According to RPBE//rev-vdW-DF2, adsorbed H2 reacting with adsorbed Cl to give adsorbed HCl plus adsorbed H on the Al/Rh-terminated (110) surface of RhAl precovered with 6.9 Cl per nm² (in-plane cell area 1.01 nm²) (remark: an adsorbed state may be short-lived) has a reverse activation barrier from the separately adsorbed products of 0.53 eV. At the RPBE//rev-vdW-DF2 level, the surface step Si3H8(ads) → SiH3SiH2(ads) + SiH3(ads) on RuSi(110) (CsCl type, Ru/Si termination) with 14.4 preadsorbed Si per nm² (in-plane cell area 0.97 nm²) (remark: the surface itself rearranges) shows a reverse activation barrier from the separately adsorbed products of 1.97 eV. According to rev-vdW-DF2, the dissociation of Si3H8* into SiH3SiH2* and SiH3* on the Si-terminated NbSi2(10-12) slab precovered by CH3O at 7.8 per nm² (in-plane cell area 1.53 nm²) (remark: this method missed its lab check on clean surfaces' barriers; the surface itself rearranges; an adsorbed state may be short-lived; the layer rearranges into a higher form than its reference, and a lower one may exist; only an estimate, as no saddle converged) has a reverse activation barrier from the separately adsorbed products of 1.71 eV. According to rev-vdW-DF2, the reaction SiH4* + F* → SiH3* + HF* on Si-terminated tetragonal MoSi2(112) precovered with 16.9 F per nm² (1.24 nm² cell) (remark: this method missed its lab check on clean surfaces' barriers; the surface itself rearranges; the layer rearranges into a higher form than its reference, and a lower one may exist; the layer has a lower arrangement that the search missed; the layer rearranges into a lower form than its reference; may include a further rebuilding of the surface; the barrier may be too low, as DFT didn't follow the whole path) has a reverse activation barrier from the separately adsorbed products of 1.58 eV. According to r2SCAN+rVV10//rev-vdW-DF2, the surface reaction N2H4(ads) → 2 NH2(ads) on Mo(110) with 2.3 preadsorbed acetylacetonate ligands per nm² (1.75 nm² cell, acac: acetylacetonate) (remark: the same calculation in rev-vdW-DF2 missed its lab check on clean surfaces' barriers; the layer rearranges into a lower form than its reference; the layer has a lower arrangement that the search missed) has a reverse activation barrier from the separately adsorbed products of 3.03 eV. At the optB88-vdW//rev-vdW-DF2 level, the reaction NH* → H* + N* on Al/Co-terminated CoAl(110) precovered with 14.3 Al per nm² (0.91 nm² cell) (remark: the same calculation in rev-vdW-DF2 missed its lab check on clean surfaces' barriers; the surface itself rearranges) shows a reverse activation barrier from the separately adsorbed products of 1.94 eV. According to RPBE//rev-vdW-DF2, the reaction Si3H8* → SiH3SiH2* + SiH3* on Ni/Si-terminated NiSi(111) precovered with 2.6 PF3 per nm² (1.16 nm² cell) (remark: the layer rearranges into a higher form than its reference, and a lower one may exist; a lower path, on which other bonds change too, may exist) has a reverse activation barrier from the separately adsorbed products of 2.58 eV, an ETS relative to the gas-phase reactant of 2.24 eV and a transition-state energy relative to that on the clean surface, both referenced to the gas phase of 1.09 eV. According to RPBE//rev-vdW-DF2, the NiCl2* → NiCl* + Cl* step on Ni-terminated δ-Ni2Si(100), indexed with b < a < c, at an H precoverage of 11.5 nm⁻² (in-plane cell area 1.05 nm²) (remark: the layer rearranges into a higher form than its reference, and a lower one may exist) has a reverse activation barrier from the separately adsorbed products of 0.73 eV. At the rev-vdW-DF2 level, the reaction Si3H8* → SiH3SiH2* + SiH3* on Si-terminated PtSi(011) (axes b < a < c) precovered with 5.1 F per nm² (in-plane cell area 1.58 nm²) (remark: this method missed its lab check on clean surfaces' barriers; the barrier may be too high, as the path starts above the reactants' lowest state; the surface itself rearranges; the layer rearranges into a higher form than its reference, and a lower one may exist) shows a reverse activation barrier from the separately adsorbed products of 3.80 eV and an ETS relative to the gas-phase reactant of 2.93 eV. According to RPBE//rev-vdW-DF2, the reaction Si3H8* → SiH3SiHSiH3* + H* on Si-terminated TaSi2(10-12) precovered with 7.9 CH3 per nm² (1.53 nm² cell) (remark: the surface itself rearranges; the layer rearranges into a higher form than its reference, and a lower one may exist; an adsorbed state may be short-lived; the layer has a lower arrangement that the search missed; the saddle has no imaginary mode on a rigid slab; counts from the reactant's rearranged layer; the top may be too high, as its layer is in a higher form than the reactant's; the saddle is mainly another motion than the bond's breaking; further bonds break past the saddle) has a reverse activation barrier from the separately adsorbed products of 2.10 eV. At the RPBE//rev-vdW-DF2 level, Cl loss from MoOCl* to give MoO* and Cl* on the Si-terminated (110) facet of Mo3Si already carrying 14.8 Si adatoms per nm² (in-plane cell area 1.35 nm²) (remark: the surface itself rearranges; an adsorbed state may be short-lived; the layer rearranges into a higher form than its reference, and a lower one may exist; the layer has a lower arrangement that the search missed) shows a reverse activation barrier from the separately adsorbed products of 0.31 eV. According to r2SCAN+rVV10//rev-vdW-DF2, the Si3H8* → SiH3SiHSiH3* + H* step on a CoSi(100) slab with Co/Si termination and 0.6 iPr-dad per nm² already adsorbed (1.56 nm² cell, iPr-dad: 1,4-diisopropyl-1,4-diazabutadiene) (remark: the same calculation in rev-vdW-DF2 missed its lab check on clean surfaces' barriers; the slab's lower magnetic state isn't used) has a reverse activation barrier from the separately adsorbed products of 1.00 eV and an ETS relative to the gas-phase reactant of -3.71 eV.